Simulation summary

We ran HSE06 on LiY3 in P63/mmc (remark: doubtful: the cell and its end members may not have kept one structure) and found that its alloy formation energy referenced to the P63/mmc phases of lithium and yttrium is 203.0 meV per atom.